Computed values

[LAK on r²SCAN geometries] amorphous mixed oxide of indium, gallium and zinc in the atomic proportions 2:3:1, Ga atom (bonded to 4 O; 3.85 Å from the defect) at an O vacancy holding two H (charge 0; as two H on metals; the missing O was bonded to 1 In, 2 Ga and 1 Zn; nearest metals Ga at 2.0 Å, Ga at 2.2 Å, In at 2.3 Å, Zn at 2.8 Å and Ga at 3.4 Å) (remark: such values missed their lab check; a learned potential made the glass): quadrupole coupling C_Q of ⁷¹Ga = -15.5 MHz
[LAK on r²SCAN geometries] amorphous InGaO_x (In/Ga = 1/1), Ga atom (bonded to 4 O at 1.85 to 1.89 Å), defect-free, quenched sample 7 (remark: such values missed their lab check; a learned potential made the glass): quadrupole coupling C_Q of ⁷¹Ga = -10.5 MHz
[LAK on r²SCAN geometries] amorphous In-Ga oxide (In:Ga = 2:1), Ga atom (bonded to 5 O; to 4 O without the defect; 3.45 Å from the defect) at interstitial H (charge -1; as H on metal; nearest metals Ga at 1.6 Å, In at 2.1 Å, In at 2.6 Å, In at 3.2 Å and In at 3.5 Å) (remark: such values missed their lab check; a learned potential made the glass; usually not the lowest form at this charge): quadrupole coupling C_Q of ⁷¹Ga = -8.7 MHz
[DFT (r2SCAN)] amorphous In-Ga-Zn oxide (In:Ga:Zn = 10:1:1), Ga atom (bonded to 4 O; to 5 O without the defect; 3.51 Å from the defect) at interstitial H (charge -1; as a hydroxyl; nearest metals Zn at 2.5 Å, In at 2.6 Å, In at 2.8 Å, In at 2.9 Å and In at 3.3 Å) (remark: such values missed their lab check; a learned potential made the glass; it may ionize in a larger cell; metals trap two of the electrons, and in HSE06 such forms are almost never as stable as charge +1): quadrupole coupling C_Q of ⁷¹Ga = -16.7 MHz, field-gradient asymmetry η = 0.32